- scandium trialuminide (space group Pm-3m), freestanding 0.61 nm thick membrane with (100) surface orientation, made, 3 atomic layers, both faces Al-terminated, with 6 F atoms/nm² adsorbed in an ordered layer on the top face, 300 K, current along [010]: PBEsol on rescaled r2SCAN geometries (remark: not checked against measurements) ballistic conductance per unit width G/W 5.34 G₀/nm, Sharvin conductance per unit area 0.677 ×10¹⁵ S/m², ballistic conductance per unit area normalised by its bulk value 1.16, conductivity normalised by its bulk value at the same constant τ 0.840, G<sub>bal</sub>/G<sub>bal</sub>,clean along the same crystal direction 0.941
- rhodium aluminide (space group Pm-3m), freestanding 2.32 nm thick membrane with (110) surface orientation, made, 11 atomic layers, 300 K, current along [1-10]: RPBE on rescaled r2SCAN geometries (remark: not checked against measurements) ballistic-limit G/W (chemical potential shift Δμ = -0.2 eV) 10.3 G₀/nm, ballistic-limit G/W (chemical potential shift Δμ = -0.1 eV) 10.4 G₀/nm, ballistic-limit G/W (chemical potential shift Δμ = +0.1 eV) 11.6 G₀/nm, ballistic-limit G/W (chemical potential shift Δμ = +0.2 eV) 14.0 G₀/nm
- tungsten disilicide (space group I4/mmm), freestanding 0.68 nm thick membrane with (110) surface orientation, made, 3 atomic layers, with 5.6 N atoms/nm² adsorbed in an ordered layer on the top face, 300 K, current along [1-1-1]: PBEsol + non-self-consistent spin-orbit coupling on rescaled r2SCAN geometries (remark: not checked against measurements) ballistic-limit G/W (chemical potential shift Δμ = -0.2 eV) 5.97 G₀/nm, ballistic-limit G/W (chemical potential shift Δμ = -0.1 eV) 5.65 G₀/nm, ballistic-limit G/W (chemical potential shift Δμ = +0.1 eV) 5.45 G₀/nm, ballistic-limit G/W (chemical potential shift Δμ = +0.2 eV) 4.59 G₀/nm
- W (space group Im-3m), free-standing 0.73 nm thick (111) film, 8 atomic layers, 300 K, current along [1-21]: PBEsol + non-self-consistent spin-orbit coupling on rescaled r2SCAN geometries (remark: not checked against measurements; functionals differ widely on its moments) ballistic-limit G/W (chemical potential shift Δμ = -0.2 eV) 4.01 G₀/nm, ballistic-limit G/W (chemical potential shift Δμ = -0.1 eV) 4.11 G₀/nm, ballistic-limit G/W (chemical potential shift Δμ = +0.1 eV) 5.49 G₀/nm, ballistic-limit G/W (chemical potential shift Δμ = +0.2 eV) 4.17 G₀/nm